crystal, space group, case, theory, remark, result
tetragonal Ca₅In, "P4/mmm, No. 123", "silver atom occupying an indium lattice site (Ag(In)), 1-in-4 replacement", r2SCAN+rVV10, -, substitution energy 0.74 eV
hexagonal TaNiSi, "P-62m, No. 189", "neutral tantalum vacancy (V(Ta)), pure-element reservoirs, 27-atom supercell", r2SCAN+rVV10, -, formation energy 1.52 eV
monoclinic LiPbBr₃, "P2₁/m, No. 11", "sodium atom occupying a lithium lattice site (Na(Li)), 1-in-6 replacement", r2SCAN+SOC, doubtful: it includes the strain energy of another functional's geometry, substitution energy 0.07 eV
HfZrAs2S2, Imm2, "(100) surface, 3.6 Å film", HSE06, doubtful: it includes the strain energy of another functional's geometry, surface energy 0.99 J/m²
tetragonal Ba₂CrO₃F(100) surface, "P4/nmm, No. 129", d_slab = 5.9 Å, PBEsol, -, work function 1.79 eV
2H-YCuO₂, "P6₃/mmc, No. 194", "tantalum atom occupying an yttrium lattice site (Ta(Y)), 1-in-8 replacement", r2SCAN, -, lattice constant a 3.527 Å; mean distance from the doped site to its 6 nearest neighbours 2.080 Å; change in volume per atom -1.890 %
LaPtBN, P4/nmm, "Zr substituting for La, 1 in 8", HSE06, -, density of states within about 0.4 eV of the Fermi level 0.213 states/eV per atom
FeCo8S8, Fm-3m, "neutral S vacancy (5-fold site), 34-atom cell", PBEsol+DMFT, -, largest lasting moment of a d shell in the paramagnet 0.513 μB; largest instantaneous moment of a d shell 1.690 μB
tetragonal RhCo₄Ga₅, "P4/mmm, No. 123", "neutral rhodium vacancy (V(Rh)), pure-element reservoirs, 40-atom supercell", SevenNet-l3i5 (machine-learned potential), -, formation energy 1.25 eV
triclinic Ba₂PdPtS₁₂, "P-1, No. 2", -, r2SCAN-L, doubtful: it includes the strain energy of another functional's geometry, energy of mixing from BaPtS6 and BaPdS6 in the P-1 structure 0.424 meV/atom
triclinic ordered GaTe₀.₃₇₅Se₀.₁₂₅S₀.₅, "P1, No. 1", "neutral tellurium self-interstitial (Teᵢ), simulation box of 32 atoms", HSE06+D3(BJ), -, computed widest gap near the Fermi level 1.233 eV; computed gap between filled and empty levels 1.233 eV
Nb4CoAs, P4/mcc, -, PBEsol+DMFT, -, largest lasting moment of a d shell in the paramagnet 0.108 μB; largest instantaneous moment of a d shell 1.745 μB
monoclinic Ti₂Ta₂C₃, "C2/m, No. 12", -, rMS-RPBEl, doubtful: it includes the strain energy of another functional's geometry, formation energy -0.80 eV per atom
FePtNi2, I-4m2, "(100) surface, 5.4 Å film", HSE06, -, work function 4.44 eV
rhombohedral LaScBi₂O₆, "R3, No. 146", "nitrogen atom occupying an oxygen lattice site (N(O)) (site 2 of 2), 1-in-24 replacement", r2SCAN+D3(BJ), -, net spin moment of the cell 1 μB; largest spin moment on one atom 0.627 μB
Ni6AlTe2, Cm, -, r2SCAN, -, density of states within about 0.4 eV of the Fermi level 0.719 states/eV per atom
hexagonal BaNi₃(10-10) surface, "P6₃/mmc, No. 194", d_slab = 10.6 Å, r2SCAN, -, surface energy 1.52 J/m²
LaCN₂F, -, "(110) slab, thickness: approx. 13 Å, indexing: ordered cell", r2SCAN, -, ionization potential 5.52 eV
orthorhombic CuGeO3, Pmma, "Cd substituting for Ge, 1 in 6", r2SCAN, not the ground state, net spin moment of the cell 4 μB; largest spin moment on one atom 0.690 μB
orthorhombic Hf₅TiPdSb, "Pmm2, No. 25", -, HISS, -, computed band gap 0.00 eV
hexagonal LuScO₃, "P6₃/mmc, No. 194", -, PBEsol, -, volume 13.0 Å³ per atom
Rb3K2CuSb2, R-3m, "Ra substituting for Rb (next to 3 Cu, 4 K, 4 Rb and 3 Sb), 1 in 12", HSE06, doubtful, substitution energy 0.46 eV
trigonal AlSiO₃(10-10) surface, "P-31m, No. 162", d_slab = 16.4 Å, r2SCAN, -, surface energy 1.56 J/m²
NaAuO2, Cmcm, "Ni substituting for Au, 1 in 8", r2SCAN, -, net spin moment of the cell 1 μB; largest spin moment on one atom 0.678 μB
cubic HfFe₄Pd, "F-43m, No. 216", "neutral hafnium vacancy (V(Hf)), simulation box of 24 atoms", HSE06, -, density of states within about 0.4 eV of the Fermi level 0.481 states/eV per atom; spin polarisation near the Fermi level -49.42 %; net spin moment of the cell 43.03 μB; largest spin moment on one atom 3.016 μB
trigonal Mg₆Ag₂Ga, "P-3m1, No. 164", "neutral magnesium vacancy (V(Mg)) (next to 4 Ag and 10 Mg), simulation box of 36 atoms", r2SCAN, -, density of states within about 0.4 eV of the Fermi level 0.297 states/eV per atom
hexagonal Zr₄InC₂S, "P-6m2, No. 187", -, MS-PBEl, -, density of states within about 0.2 eV of the Fermi level 0.229 states/eV per atom
cubic Cs₂MoBr₆, "Fm-3m, No. 225", "sulfur atom occupying a bromine lattice site (S(Br)), 1-in-24 replacement", AM05, doubtful: it includes the strain energy of another functional's geometry, substitution energy 0.63 eV
wurtzite BeO, -, "platinum atom occupying a beryllium lattice site (Pt(Be)), 1-in-18 replacement", MGGAC, -, net spin moment of the cell 1.999 μB; largest spin moment on one atom 1.345 μB
monoclinic Cs₄HClBr₂, "P2/m, No. 10", "tellurium atom occupying a chlorine lattice site (Te(Cl)), 1-in-4 replacement", HSE06, -, computed widest gap near the Fermi level 3.221 eV; computed gap between filled and empty levels 0.852 eV; net spin moment of the cell 1 μB; largest spin moment on one atom 0.802 μB
tetragonal Pd₄Au₅, "I4/mmm, No. 139", -, HSE03, -, computed band gap 0.00 eV
orthorhombic AgBiSF₂, "Cmcm, No. 63", -, PET-MAD-S 1.6 (machine-learned potential), -, formation energy -1.48 eV per atom